* MgB₉N(0001) on a CaGa₄O₇(100) substrate: r²SCAN+rVV10 with HSE06 band edges band offset VBM(MgB₉N) − VBM(CaGa₄O₇) 3.76 eV, band offset CBM(MgB₉N) − CBM(CaGa₄O₇) 1.62 eV